DFT results

formula	functional	work of separation [J/m²]	shortest distance across [Å]	interface dipole [eV]
Ba$_3$As$_{14}$(010) (P2$_1$/c)/In$_2$O$_3$(110) (Ia$\bar{3}$) interface	r2SCAN+rVV10	0.801	2.47	0.626